First-principles data

1. chlorine incorporated in place of oxygen in an amorphous In-Ga-O network (In-to-Ga ratio of 2 to 1), average over sites, Fermi energy at the conduction band bottom, with respect to ½Cl2 and ½O2: DFT-HSE06 (remark: a learned potential made the glass; not checked against measurements; some sites trap no further electrons) defect formation energy, q = +1 1.95 eV
2. β-phase ZrF4(-111), reaction Zr* + NH3(g) → Zr(NH3)* at a top Zr atom (originally bonded to 6 F), A = 1.80 nm² per surface cell: HSE06-D3(BJ)//r2SCAN+rVV10 (remark: not checked against measurements; a state may be metastable) reaction energy of the ligand uptake step -1.17 eV
3. the reaction Ta(CH3NCH2)(N(CH3)2)* → Ta(N(CH3)2)* + CH3NCH2* on Al-terminated Al3Ta(110): r2SCAN+rVV10//rev-vdW-DF2 (remark: this method puts whole depositions too far uphill) reaction energy with each species adsorbed separately 1.41 eV
4. gas-phase ion-pair formation e⁻ + PdCpF → PdCp⁺ + F⁻ + e⁻: ωB97M-V//ωB97X-D3(BJ) (remark: not checked against measurements; a ground state's spin is unsure) reaction threshold energy from thermochemistry at 0 K 7.23 eV
5. the gas-phase ligand exchange HfI4 + Al(CH3)3 → Hf(CH3)I3 + Al(CH3)2I: transition-state theory with Eckart tunneling on ωB97M-V//ωB97X-D3(BJ) (remark: not checked against measurements; a lower saddle may exist; one step's saddle wasn't found in DFT; overstated, as the saddle lies below the reactants) log10 of the fraction of collisions leading to reaction at 100 °C (high-pressure limit) -5.3, log10 of the fraction of collisions leading to reaction at 200 °C (high-pressure limit) -5.3, log10 of the fraction of collisions leading to reaction at 300 °C (high-pressure limit) -5.2, log10 of the fraction of collisions leading to reaction at 400 °C (high-pressure limit) -5.1
6. single Cs atom on freestanding pristine monolayer GaS: HSE06+rVV10 on r2SCAN+rVV10 geometries (remark: the same calculation in r2SCAN+rVV10 missed its lab check) −ΔE_ads at the most stable site, relative to the free atom 1.45 eV, penetration transition-state energy vs. free atom 4.41 eV
7. reaction N2* → 2 N* on Si-terminated tetragonal MoSi2(112) precovered with 16.9 Si per nm², lateral cell area: 1.24 nm²: r2SCAN+rVV10//rev-vdW-DF2 (remark: the same calculation in rev-vdW-DF2 missed its lab check on clean surfaces' barriers; the layer has a lower arrangement that the search missed; the surface itself rearranges; counts from the reactant's rearranged layer) apparent activation barrier, referenced to the gas-phase reactant 0.42 eV, ETS(covered) − ETS(clean), both relative to the gas phase -0.52 eV
8. AlMe3 adsorbed on amorphous HfO2 with 6.7 F per nm², molecular adsorbate, areal density 0.84 nm⁻²: RPBE-D3//r2SCAN+rVV10 (remark: not checked against measurements; one small patch, and a learned potential made the glass; the surface is metastable, as it has a lower form) adsorption energy referenced to half a gas-phase Al2Me6 dimer -0.95 eV